DFT results

1. monoclinic CuTi2O10P2 (P2_1/c): hybrid DFT (HSE06) high-frequency dielectric constant 3.59, refraction index 1.90, Δn 0.148, below-bandgap Fresnel reflectance 0.096, optical polarizability 19.5 Å³ per formula unit